DFT results

Calculations on Ru5Co in P-6m2 with DFT (PBE) yield a net spin moment of 0.19 μ_B/atom. Calculations on HgZnTe2 in P63mc with MACE-MPA-0+D3(BJ) (machine-learned potential) yield a single-crystal elastic constant C44 of 13.69 GPa, an isotropic Poisson ratio (VRH) of 0.346, a longitudinal wave velocity of the polycrystalline aggregate of 3.121 km s⁻¹, an aggregate shear-wave velocity V_S of 1.516 km s⁻¹ and a θ_D^el of 160.1 K. With WC+SOC, we obtain for elemental iron (Fe) in Fm-3m (remark: doubtful) a DOS within ~0.2 eV of E_F of 1.623 states/eV per atom and an average v_F of 3.715 10⁵ m/s. With DFT (LDA), we obtain for Sc2In2YN5 in Imm2 a computed electronic band gap of 0.91 eV.